Simulation summary

Calculations on SrBaZr2O6 in P4/mmm, #123 (+1.5% uniaxial strain along [100]) with PBEsol yield a cell volume per atom of 14.5 A^3/atom.